DFT results

Formula	Space group	Case	Theory	Mean atomic volume [Å³ per atom]
Sc4P3S	Cmmm	+1.6% biaxial strain in the (100) plane	r2SCAN+D3(BJ)-ATM	18.7
tetragonal Ni3Fe4	I4/mmm	-	MACE-MPA-0 (machine-learned potential)	11.6
tetragonal Fe2Ni9Pb	P4/mmm	-	r²SCAN	11.7
Hf3Fe4In	R-3m	-	HSE06	15.0